DFT results

Crystal	Symmetry	Case	Method	Result
trigonal Ga4Al2PSb5	P3m1, No. 156	ε_[1-100] = +0.75%, uniaxial	SevenNet-0 (machine-learned potential)	total energy per atom referenced to zero strain 0.252 meV/atom; longitudinal stress in uniaxial tension (+) or compression (−) 0.378 GPa
C4H8N10O8	P-1	at 2 GPa	DD-RSH-CAM	computed band gap 5.31 eV